First-principles data

Pt on Ge's site in rutile GeO2 (P42/mnm) (charge +1, spin 1/2, about D2h symmetry, nucleus: Ge with 6 O at 1.85 to 1.92 Å, 3.48 Å from the atom with the most spin, mean of 4 alike) was studied in HSE06 (remark: the isotropic part lacks core polarization), where its principal HFCC A(⁷³Ge), smallest in magnitude equals 1.97 MHz, its ⁷³Ge A-tensor principal component (second largest in magnitude) equals 2.08 MHz and its largest-magnitude principal value of the ⁷³Ge hyperfine tensor equals 2.14 MHz.
The band of the O-H stretch of hydrogen-bonded OH bonded to Ga and In (one mode per cell) at the reacting site before the step O-GaMe2* + H2O → O-GaMe(OH)* + CH4 (earlier: GaMe3 binds at O-H and loses Me as CH4) on a-InGaZnO4 surface at a coverage of 6.9 OH/nm² (1.2 nm² surface cell) was studied in GGA-PBEsol (remark: one small patch, and a learned potential made the glass), where its mean bond length ⟨r⟩ of the stretching bonds equals 1.002 angstrom.
The reaction OH* + tBuOH → OtBu* + H2O (surface group's replacement) on α-cristobalite SiO2(101) slab with 4.9 single Si–OH groups per square nanometer of surface (cell area 1.63 nm²) was studied in transition-state theory on HSE06-D3(BJ)//r2SCAN+rVV10 (remark: not checked against measurements), where its lg(k/s⁻¹) for passage over the barrier from the adsorbed state at 100 °C equals -7.5, its lg(k/s⁻¹) for passage over the barrier from the adsorbed state at 200 °C equals -3.2, its lg(k/s⁻¹) for passage over the barrier from the adsorbed state at 300 °C equals -0.5 and its lg(k/s⁻¹) for passage over the barrier from the adsorbed state at 400 °C equals 1.5.
Within DD-PBE0 on HSE06 geometries, an O vacancy defect paired with a Sc-for-Zr substitution in monoclinic ZrO2 (P21/c, no. 14) (charge +2, spin 1/2, on the O site with 3 Zr at a mean 2.09 Å, about C1 symmetry, nucleus: Zr with 6 O at 2.03 to 2.26 Å, 3.61 Å from the atom with the most spin) (remark: the isotropic part is numerically unsure by about 3 MHz; the isotropic part lacks core polarization) is found to have an isotropic hyperfine parameter a for zirconium-91 of 1.68 MHz.
In on Hf's site next to N on O's site in monoclinic HfO2 (P21/c) (in its lowest form at each charge) was studied in HSE06 (remark: the supercell may bias an open shell's anisotropy; not checked against measurements), where its (+3/+1) charge transition level above the VBM at -1.5% hydrostatic volume change equals 1.592 eV, its (+3/+1) charge transition level above the VBM at +1.5% hydrostatic volume change equals 1.678 eV, its (+3/+1) charge transition level above the VBM at -2% biaxial strain in the (001) plane equals 1.725 eV, its (+3/+1) charge transition level above the VBM at +2% biaxial strain in the (001) plane equals 1.622 eV, its Fermi level above E_V at which the stable charge state changes between +3 and +1, at -1% strain under uniaxial stress along [100] equals 1.631 eV and its Fermi level above E_V at which the stable charge state changes between +3 and +1, at +1% strain under uniaxial stress along [100] equals 1.633 eV.
Within LAK with a full core hole on r2SCAN geometries, an O atom (neighbours Ga at 1.92 Å (which has 4 O), In at 2.19 Å (6 O), In at 2.21 Å (5 O), In at 2.43 Å (6 O); 2.69 Å from the defect) at an O vacancy (charge +2; the missing O was bonded to 3 In and 1 Zn; nearest metals In at 2.2 Å, Zn at 2.4 Å, In at 2.4 Å, In at 2.5 Å and Zn at 2.8 Å) in amorphous phase of In-Ga-Zn-O with 2:1:3 cation stoichiometry (remark: such values missed their lab check; a learned potential made the glass) is found to have a chemical shift of the O K absorption edge onset vs. the same atom with the defect absent of -0.04 eV and an E_centroid(with defect) − E_centroid(without defect) for the same atom's O K-edge absorption of -0.46 eV.
V_Si near the SiO2/4H-SiC(11-20) interface (0.7 Å into 4H-SiC from interface 1, site bonded to 3 C + 1 O) was studied in HSE06 (remark: one site in one model; a metastable level; the defect moves or rebonds away from this site; includes a wider rearrangement of the stack; its rebonding leaves an atom further out short of a bond; this method missed its lab check), where its Fermi level above the 4H-SiC VBM at which charge states 0 and -1 have equal formation energy equals 2.81 eV, its 0/-1 transition level below the CBM of 4H-SiC equals 0.32 eV, its (0/-1) charge transition level above the VBM of amorphous SiO2 equals 5.22 eV and its CTL (0/-1) depth below the a-SiO2 CBM equals 2.25 eV.
Within rev-vdW-DF2, Ti(N(CH3)2)2Cl adsorbed on Si/Ti-terminated C54-TiSi2(131) (axes a < b < c) is found to have a Bader charge on the adsorbate (net) of -0.10 e, a change in work function due to adsorption of one adsorbate per 1.11 nm² of -0.29 eV and an upper end of the adsorbate's harmonic vibrational spectrum of 3018 cm^-1.
Within RPBE//rev-vdW-DF2, atomic O adsorbed on Ir(211) precovered with 1.6 (EtCp) per nm² (1.82 nm² cell) (remark: the same calculation in rev-vdW-DF2 missed its lab check on clean surfaces; the clean surface's cell may differ in width) is found to have a change in E_ads with respect to the pristine surface (positive = less strongly bound) of -0.16 eV.
Within r²SCAN, the Li interstitial paired with a substitutional Sn impurity in Ge (at the measured lattice, charge +1, atom: Sn with 4 Ge at 2.57 to 2.63 Å and 1 Li at 2.89 Å, part of the defect) is found to have a Sn Bader charge q (ground state) of 0.24 e.
The band of the O-H stretch of hydrogen-bonded OH bonded to two Al (the higher in wavenumber of 2 such; one mode per cell) at the reacting site before the step O-SiMe3* + ZnEt2 → O-ZnEt* + SiMe3Et (earlier: SiMe3(NMe2) binds at O-H and loses NMe2 as HNMe2) on hydroxylated α-Al2O3(0001), with 15.3 bridging OH per nm² (1.4 nm² cell) was studied in rev-vdW-DF2, where its mean bond length ⟨r⟩ of the stretching bonds equals 0.967 angstrom.
An O atom (neighbours Ga at 1.82 Å (which has 4 O), Ga at 1.88 Å (4 O), In at 2.23 Å (6 O); 1.76 Å from the defect) at an O vacancy (charge +2; the missing O was bonded to 1 In and 2 Ga; nearest metals Ga at 1.9 Å, Ga at 2.3 Å, In at 2.5 Å, In at 3.0 Å and Ga at 3.2 Å) in amorphous phase of In-Ga-Zn-O with 2:3:1 cation stoichiometry was studied in HSE06 ΔSCF on r2SCAN geometries (remark: not checked against measurements; a learned potential made the glass; without the cell's charged background, about 0.2 eV higher per unit of positive charge), where its O 1s binding energy relative to the average for oxygen in the defect-free film equals 0.91 eV.
An O atom (of a hydroxyl; neighbours Ga at 1.86 Å (which has 4 O), Zn at 1.97 Å (4 O); H at 1.018 Å; 1.02 Å from the defect) at interstitial H (charge +1; as a hydroxyl; nearest metals Ga at 2.2 Å, Zn at 2.3 Å, Zn at 2.3 Å, Zn at 2.7 Å and Zn at 2.8 Å) in amorphous phase of In-Ga-Zn-O with 1:3:6 cation stoichiometry was studied in HSE06 ΔSCF on r2SCAN geometries (remark: a learned potential made the glass; includes a lasting rearrangement of the glass; without the cell's charged background, about 0.2 eV higher per unit of positive charge), where its O 1s binding energy relative to the average for oxygen in the defect-free film equals 1.18 eV.
Within DD-PBE0 on HSE06 geometries, Si on Hf's site next to interstitial H in HfSiO4 (I41/amd) (charge 0, spin 1/2, about C1 symmetry, nucleus: O with 1 H at 0.98 Å, 1 Si at 1.64 Å and 1 Hf at 2.28 Å, 2.87 Å from the atom with the most spin) (remark: this charge is never the stable one) is found to have a ¹⁷O Fermi contact term of -39.2 MHz, a ¹⁷O anisotropic HFCC A_aniso (A∥ = A_iso + 2A_aniso) of -4.83 MHz, a ¹⁷O quadrupole coupling constant of -6.36 MHz and a spin density integrated over the atom's Voronoi cell of 0.026 electrons.
Within harmonic transition-state theory on rev-vdW-DF2, the reaction SiH2Cl2* → SiHCl2* + H* on Si-terminated Mo3Si(110) precovered with 17.0 O per nm² (1.35 nm² cell) (remark: this method missed its lab check on clean surfaces' barriers; the layer has a lower arrangement that the search missed; the barrier may be too high, as the path starts above the reactants' lowest state; the surface itself rearranges; counts from the reactant's rearranged layer; the top may be too high, as its layer is in a higher form than the reactant's; the search may have missed a lower arrangement of the layer; may include a further rebuilding of the surface) is found to have a log10 of the reactive uptake coefficient at 300 °C, excluding site blocking by the layer of -55.7.
Within DD-PBE0 on HSE06 geometries, Ga on Si's site in 3C-SiC (F-43m) (3C polytype, charge 0, spin 1/2, about C3v symmetry, nucleus: C with 4 Si at 1.89 to 1.90 Å, 2.97 Å from the atom with the most spin, mean of 3 alike) is found to have an A_iso(¹³C) of 6.02 MHz, an anisotropic ¹³C HFC A_aniso (A∥ = A_iso + 2A_aniso) of 5.74 MHz and a spin density integrated over the atom's Voronoi cell of 0.051 electrons.
Within RPBE ΔSCF on r2SCAN+rVV10 geometries, a surface Cu atom (bonded to 9 Cu, and to O of the adsorbate; 0.1 Å above the adsorbate-free surface's top heavy atom; one of 2 alike) beside intact adsorbed SiMe2(OMe)2 on pristine copper (111) substrate (surface coverage 1.14 nm⁻²) (remark: its lab check passed, but had no case like this) is found to have a Cu 2p3/2 binding energy (referenced to the Fermi level, calibrated to one measured line) of 932.46 eV and a XPS chemical shift of Cu 2p3/2 from the substrate component of -0.35 eV.
Within r²SCAN, an ordered alloy formed by replacing 1 out of every 16 W atoms with Li in W (Im-3m, no. 229) (neutral W15Li supercell, space group Pm-3m, uniaxial tension along [100], transverse stresses relaxed) is found to have a deformation energy ΔE at 15% strain in tension of 264.3 meV per atom and a deformation energy ΔE at 17.5% strain in tension of 326.3 meV per atom.
a vacant oxygen site near the boundary between amorphous Al2O3 and the (-201) face of β-phase Ga2O3 (5.0 Å into the amorphous Al2O3 from interface 1, at a site bonded to 3 Al, Fermi level at the VBM of β-Ga2O3, against O2 molecules) was studied in HSE06 (remark: one site in one model; a lower structure may be missing; not checked against measurements), where its E^f (q = +2) equals -2.83 eV.
A surface N atom (bonded to 2 Si, and to Si of the adsorbate; 0.2 Å below the adsorbate-free surface's top heavy atom) beside reacted SiHMe3 (split into C2H7Si (on N and Si) and CH3 (on Si)) on beta-Si3N4 (0001) (clean surface) (surface coverage 0.67 nm⁻²) was studied in PBEsol ΔSCF on r2SCAN+rVV10 geometries (remark: its lab check passed, but had no case like this; the surface is metastable, as it has a lower form; other products may be lower), where its binding energy E_b of the nitrogen 1s level with respect to the vacuum level of the surface without adsorbates (calibrated to one measured line) equals 403.55 eV and its XPS chemical shift of N 1s from the substrate component equals 0.74 eV.
WSSe (S-W-Se upward) atop WSSe (Se-W-S upward) in the stacking halfway from AbA BcB to AbA CaC (layers pressed together at 2 GPa, registry given from bottom to top, anions as capital letters) was studied in optB86b-vdW (remark: not checked against measurements; sensitive to the choice of valence shells), where its generalised stacking-fault enthalpy measured from the AbA BcB registry equals 28.06 meV per unit cell and its interlayer spacing d (between the facing atomic planes) equals 2.930 angstrom.
The band of the symmetric Ti-F stretch of F bonded to three Ti (mixed with the motion of the slab's own bonds; the lower in wavenumber of 2 such; 11 modes per cell) on TiN(111), with a full layer of F in the places of the next N (0.9 nm² cell) was studied in GGA-PBEsol (remark: not checked against measurements; an idealized termination; less sure, as it couples to atoms that were held), where its IR intensity per cell with the field normal to the surface equals 0.0 km/mol.
Within LC-ωPBE-D3(BJ)/SMD//B3LYP-D4, the aqueous cleavage of the Si-Sb bond of SiH2(OH)-SbH2 (a cluster model of antimony-doped silicon) by OH⁻ with N(CH3)4⁺ (extra explicit H2O: 3, etchant: 1 mol/L, preassociated, pathway: direct, no adduct) (remark: this method missed its lab check; the change with temperature is unreliable) is found to have a log10 of the pseudo-first-order Eyring rate constant per bond in s⁻¹ at 80 °C and 1 mol/L preassociated etchant of 4.3.
Within r²SCAN, vacancy-mediated Y diffusion in W2C (P-31m, no. 162) (replacing tungsten, with a tungsten-site vacancy as its partner) (remark: this method missed its lab check) is found to have an activation energy for diffusion with a frozen-in vacancy concentration of 2.84 eV.